DFT results

Q: What does SevenNet-l3i5 (machine-learned potential) give for CaAl2Sb in #123?
A: The elastic constant C44 is 18.27 GPa, the Poisson's ratio (Hill average) is 0.323, the longitudinal speed of sound in a polycrystal is 4.059 km/s, the transverse speed of sound in a polycrystal is 2.076 km/s and the elastic Debye temperature is 244.1 K.

Task: estimate the PET-OMat-S (machine-learned potential) result for Fe4IrPd3 in #123.
Answer: elastic constant C44 102.5 GPa, Poisson's ratio (Hill average) 0.267, longitudinal speed of sound in a polycrystal 4.712 km/s, transverse speed of sound in a polycrystal 2.657 km/s and elastic Debye temperature 368.4 K

Task: estimate the PET-OMat-S (machine-learned potential) result for BaCo2Si2 in #139.
Answer: elastic constant C44 52.33 GPa, Poisson's ratio (Hill average) 0.233, longitudinal speed of sound in a polycrystal 5.075 km/s, transverse speed of sound in a polycrystal 2.996 km/s and elastic Debye temperature 370.1 K

Q: What does PET-MAD-S 1.6 (machine-learned potential) give for K3RbHgP2 in #160?
A: The elastic constant C44 is 4.46 GPa, the Poisson's ratio (Hill average) is 0.331, the longitudinal speed of sound in a polycrystal is 2.986 km/s, the transverse speed of sound in a polycrystal is 1.502 km/s and the elastic Debye temperature is 150.9 K.

Q: What does PET-OMAD-S (machine-learned potential) give for CdScPS in R3m?
A: The elastic constant C44 is 6.79 GPa, the Poisson's ratio (Hill average) is 0.428, the longitudinal speed of sound in a polycrystal is 4.591 km/s, the transverse speed of sound in a polycrystal is 1.631 km/s and the elastic Debye temperature is 188.9 K.

Q: What does MACE-MPA-0 (machine-learned potential) give for TaVN2 in #164?
A: The elastic constant C44 is 104.6 GPa, the Poisson's ratio (Hill average) is 0.322, the longitudinal speed of sound in a polycrystal is 6.661 km/s, the transverse speed of sound in a polycrystal is 3.417 km/s and the elastic Debye temperature is 529.7 K.

Task: estimate the MACE-MPA-0 (machine-learned potential) result for VMnFe in #129.
Answer: elastic constant C44 88.30 GPa, Poisson's ratio (Hill average) 0.300, longitudinal speed of sound in a polycrystal 6.362 km/s, transverse speed of sound in a polycrystal 3.398 km/s and elastic Debye temperature 492.0 K

Task: estimate the SevenNet-0 (machine-learned potential) result for BaLaFe2O5 in P4/mmm.
Answer: elastic constant C44 31.09 GPa, Poisson's ratio (Hill average) 0.340, longitudinal speed of sound in a polycrystal 5.177 km/s, transverse speed of sound in a polycrystal 2.546 km/s and elastic Debye temperature 351.5 K

Q: What does PET-OMat-S (machine-learned potential) give for KNaCdSnS4 in #82?
A: The elastic constant C44 is 12.46 GPa, the Poisson's ratio (Hill average) is 0.343, the longitudinal speed of sound in a polycrystal is 3.276 km/s, the transverse speed of sound in a polycrystal is 1.601 km/s and the elastic Debye temperature is 176.1 K.

Q: What does SevenNet-0 (machine-learned potential) give for Hf5C4Se in R-3m?
A: The elastic constant C44 is 108.0 GPa, the Poisson's ratio (Hill average) is 0.277, the longitudinal speed of sound in a polycrystal is 5.392 km/s, the transverse speed of sound in a polycrystal is 2.997 km/s and the elastic Debye temperature is 414.1 K.

Q: What does DFT-PBEsol give for CuCd2InSe4 in #121?
A: The elastic constant C44 is 26.13 GPa, the Poisson's ratio (Hill average) is 0.354, the longitudinal speed of sound in a polycrystal is 3.779 km/s, the transverse speed of sound in a polycrystal is 1.795 km/s and the elastic Debye temperature is 202.6 K.

Q: What does PET-OMAD-S (machine-learned potential) give for Ba2Ag4InGe3 in #115 (on the lattice of Ba2Ag4InSn3)?
A: The elastic constant C44 is 20.44 GPa, the Poisson's ratio (Hill average) is 0.294, the longitudinal speed of sound in a polycrystal is 2.890 km/s, the transverse speed of sound in a polycrystal is 1.562 km/s and the elastic Debye temperature is 175.8 K.

Q: What does DFT-r2SCAN give for ZrMo3 in Fm-3m (on the lattice of TiMo3)?
A: The elastic constant C44 is 68.81 GPa, the Poisson's ratio (Hill average) is 0.356, the longitudinal speed of sound in a polycrystal is 6.347 km/s, the transverse speed of sound in a polycrystal is 2.998 km/s and the elastic Debye temperature is 402.0 K.

Q: What does DFT-r2SCAN give for L12 NbRu3?
A: The elastic constant C44 is 178.7 GPa, the Poisson's ratio (Hill average) is 0.291, the longitudinal speed of sound in a polycrystal is 6.451 km/s, the transverse speed of sound in a polycrystal is 3.503 km/s and the elastic Debye temperature is 476.6 K.

Q: What does EAM (force field) give for Co3Pt2Ni3 in #160?
A: The elastic constant C44 is 54.20 GPa, the Poisson's ratio (Hill average) is 0.356, the longitudinal speed of sound in a polycrystal is 4.495 km/s, the transverse speed of sound in a polycrystal is 2.127 km/s and the elastic Debye temperature is 311.8 K.

Task: estimate the MACE-MPA-0 (machine-learned potential) result for Na2ZrSeO6 in #148.
Answer: elastic constant C44 54.14 GPa, Poisson's ratio (Hill average) 0.294, longitudinal speed of sound in a polycrystal 7.045 km/s, transverse speed of sound in a polycrystal 3.806 km/s and elastic Debye temperature 557.9 K